Calculated properties

Crystal, Space group, Case, Functional, Result
wurtzite-type Al₀.₇₅Sc₀.₂₅N containing Ge at 12.5% of cation sites and charge-balancing cation vacancies at 4.17% of cation sites, -, "unstressed, disorder represented by a single Al₂₈Sc₁₂Ge₆N₄₈ quasirandom cell", r2SCAN+rVV10, piezoelectrically stiffened longitudinal sound velocity along the c axis 8.69 km/s
CaCd₂Pd, "Pnma, #62", "DFT-r2SCAN optimised structure, c0 < a0 < b0", LAK, "(ρ₀λ)_a, constant mean free path 15.8 ×10⁻¹⁶ Ω m²; ρ₀λ product along b (constant mean free path approximation) 13.9 ×10⁻¹⁶ Ω m²; c-axis ρ₀λ figure of merit in the constant-mean-free-path approximation 19.4 ×10⁻¹⁶ Ω m²; constant-mean-free-path ρλ (harmonic mean over the three principal axes) 16.1 ×10⁻¹⁶ Ω m²"